DFT results

Q: What does HSE06 ΔSCF give for a Si atom (bonded to 3 O at 1.63 to 1.65 Å and 1 Si at 2.39 Å; 1.8 Å from the defect's centre; 0.1 Å into the amorphous SiO2 from the interface) at a Si vacancy (charge 0; 0.6 Å into the Si from the interface) in a stack of SiO<sub>2</sub>/Si(001) (model 3) (remark: atoms' shifts narrowly missed their lab check; one small model of the interface; includes a wider rearrangement of the stack; atoms move off their sites; the frozen core made Si's shifts 12% too large in test molecules)?
A: The Si 2p core-level shift relative to the same atom in the defect-free structure is 3.12 eV.